{"compound": "A15 Nb3Al", "system": "substitutional Pt on the Al site, 25% Pt", "method": "r2SCAN+SOC", "density of states N(E) averaged over approximately E_F ± 0.4 eV [states/eV per atom]": 0.977}
{"compound": "CaRuZn", "space_group": "C2/m, No. 12", "system": "substitutional Mg on the Ca site, 1 in 12", "method": "r²SCAN", "density of states N(E) averaged over approximately E_F ± 0.4 eV [states/eV per atom]": 0.561}
{"compound": "MgScCo4B4", "space_group": "P4/mmm, No. 123", "method": "HSE06", "density of states N(E) averaged over approximately E_F ± 0.4 eV [states/eV per atom]": 0.229}
{"compound": "In3Ga3P2Sb4", "space_group": "Cm, No. 8", "method": "vdW-DF2", "density of states N(E) averaged over approximately E_F ± 0.4 eV [states/eV per atom]": 0.132}
{"compound": "LaNi6Si4", "space_group": "P-6m2, No. 187", "system": "substitutional Bi on the Si site (9-fold site), 1 in 12", "method": "HSE06", "density of states N(E) averaged over approximately E_F ± 0.4 eV [states/eV per atom]": 0.423}
{"compound": "TiRhCoSn", "space_group": "F-43m", "system": "Zn substituting for Sn, 1 in 8", "method": "r²SCAN", "remark": "not the ground state", "density of states N(E) averaged over approximately E_F ± 0.4 eV [states/eV per atom]": 0.286, "spin polarisation in the vicinity of the Fermi level [%]": 82.73, "net spin magnetization integrated over the cell [μ_B]": 14, "max. atomic spin moment m_s [μ_B]": 1.586}
{"compound": "Ta2MoCo5", "space_group": "Pmmm", "method": "GGA-PBEsol", "density of states N(E) averaged over approximately E_F ± 0.4 eV [states/eV per atom]": 1.068}
{"compound": "Ta3MoS6Se2", "space_group": "Imm2", "system": "neutral Ta vacancy (next to 4 S and 2 Se), 24-atom cell", "method": "SOGGA", "density of states N(E) averaged over approximately E_F ± 0.4 eV [states/eV per atom]": 0.611}